First-principles data

At the r²SCAN+D3(BJ) level, triclinic C24H12Cl4N4O2S8 (P-1) shows a first-shell O bond distance (max.) of 1.254 Å.

According to HSE06, orthoenstatite-type GeMgO3 (-0.75% isotropic strain within the (001) plane) has a first-shell O bond distance (max.) of 1.801 Å and an ε⊥ (normal to the (001) plane) of 0.637 %.

According to r2SCAN, Ta2O5 (Pbam) (-1% uniaxial strain along [100]) has a first-shell O bond distance (max.) of 2.048 Å.

At the r2SCAN level, kyanite (Al2O5Si) (ε_[100] = -2.4%, uniaxial) shows a first-shell O bond distance (max.) of 1.976 Å and a mean strain normal to the load axis of 0.450 %.

At the r2SCAN level, monoclinic MoO6Sr3 (P2_1/c) (P = 8 GPa) shows a first-shell O bond distance (max.) of 1.926 Å and a relative volume variation of -5.818 %.

At the r2SCAN level, orthorhombic Ca2O4Ru (Cmce) (P = 4 GPa) shows a first-shell O bond distance (max.) of 2.252 Å and a relative volume variation of -2.419 %.

According to r2SCAN, orthorhombic CaCu3O4 (Cmmm) has a first-shell O bond distance (max.) of 1.933 Å.

At the HSE06 level, monoclinic Ba2O6SrW (C2/m) (+2.25% isotropic strain within the (010) plane) shows a first-shell O bond distance (max.) of 1.942 Å and an ε⊥ (normal to the (010) plane) of -1.858 %.

According to HSE06+D3, C6F8O4 (P-1) (-3% uniaxial strain along [100]) has a first-shell O bond distance (max.) of 1.383 Å.

At the r2SCAN level, orthorhombic O8Ti3V (Immm) (-0.75% isotropic strain within the (100) plane) shows a first-shell O bond distance (max.) of 1.984 Å and an ε⊥ (normal to the (100) plane) of 0.579 %.

According to r²SCAN+D3(BJ), SO3 (P21/c) (+2% biaxial strain in the (001) plane) has a first-shell O bond distance (max.) of 1.632 Å and an ε⊥ (normal to the (001) plane) of -1.020 %.

According to HSE06+D3, C6H7N3OS (P21/c) (at 4 GPa) has a first-shell O bond distance (max.) of 1.253 Å and a relative volume variation of -17.43 %.

According to r2SCAN, orthorhombic AgAlO2 (Pna2_1) (+0.5% isotropic strain within the (001) plane) has a first-shell O bond distance (max.) of 1.765 Å and an ε⊥ (normal to the (001) plane) of -0.567 %.

According to HSE06+D3, orthorhombic CO2 (Pbcn) (P = 4.5 GPa) has a first-shell O bond distance (max.) of 1.160 Å and a relative volume variation of -24.73 %.

At the r2SCAN level, orthorhombic LaO6Sc3 (Imm2) (+0.5% isotropic strain within the (010) plane) shows a first-shell O bond distance (max.) of 2.232 Å and an ε⊥ (normal to the (010) plane) of -0.444 %.

At the PBEsol level, orthorhombic Gd3O7Ru (Cmcm) shows a first-shell O bond distance (max.) of 2.318 Å.

At the PBEsol level, monoclinic CoCrLi2O4 (C2/m) (ε_[001] = +0.5%, uniaxial) shows a first-shell O bond distance (max.) of 2.162 Å and a mean strain normal to the load axis of -0.126 %.

At the r²SCAN+D3(BJ) level, monoclinic C10H6O6 (C2/c) (P = 4.5 GPa) shows a first-shell O bond distance (max.) of 1.365 Å and a relative volume variation of -15.63 %.

At the HSE06+D3 level, monoclinic C2N4O4Te3 (C2/c) (ε_[010] = +1.2%, uniaxial) shows a first-shell O bond distance (max.) of 1.243 Å and a mean strain normal to the load axis of -0.189 %.

According to r2SCAN, monoclinic H2O5V2 (C2/m) (-2.4% isotropic strain within the (001) plane) has a first-shell O bond distance (max.) of 1.750 Å and an ε⊥ (normal to the (001) plane) of 1.337 %.

At the r²SCAN+D3(BJ) level, orthorhombic AgO7S2Ta (Cmcm) shows a first-shell O bond distance (max.) of 1.930 Å.

According to HSE06, Fe2P2O7 (C2/m) (+1% uniaxial strain along [010]) has a first-shell O bond distance (max.) of 1.557 Å and a mean strain normal to the load axis of -0.226 %.

According to PBEsol, orthorhombic BaHf2O6Pb (Pmm2) has a first-shell O bond distance (max.) of 2.131 Å.

At the r2SCAN level, monoclinic ordered Ba0.5Sr0.5In2O4 (Pm) (P = 4 GPa) shows a first-shell O bond distance (max.) of 2.275 Å and a relative volume variation of -3.245 %.

At the r2SCAN level, orthorhombic BaO6PbTi2 (Amm2) (ε_[010] = +1.6%, uniaxial) shows a first-shell O bond distance (max.) of 1.987 Å and a mean strain normal to the load axis of -0.204 %.

At the r2SCAN level, CuS2O7 (P-1) shows a first-shell O bond distance (max.) of 1.639 Å.

At the HSE06 level, orthorhombic O4Pb3 (Pbam) (ε_[100] = +0.5%, uniaxial) shows a first-shell O bond distance (max.) of 2.497 Å.

At the HSE06+D3 level, As2SO2 (C2) (+4.5% biaxial strain in the (001) plane) shows a first-shell O bond distance (max.) of 1.807 Å and an ε⊥ (normal to the (001) plane) of -1.244 %.

At the r²SCAN+rVV10 level, PbC2O4 (C2/c) (-0.8% biaxial strain in the (010) plane) shows a first-shell O bond distance (max.) of 1.266 Å and an ε⊥ (normal to the (010) plane) of 0.840 %.

According to r2SCAN, triclinic O17Ti9 (P-1) (+1% isotropic strain within the (010) plane) has a first-shell O bond distance (max.) of 2.182 Å and an ε⊥ (normal to the (010) plane) of -0.725 %.

According to r2SCAN, Al2Ti2O7 (C2/c) (+1.5% uniaxial strain along [001]) has a first-shell O bond distance (max.) of 1.950 Å and a mean strain normal to the load axis of 0.019 %.

According to HSE06+D3, orthorhombic C4H10N2O2 (Pnma) (+1.6% isotropic strain within the (100) plane) has a first-shell O bond distance (max.) of 1.263 Å and an ε⊥ (normal to the (100) plane) of -1.259 %.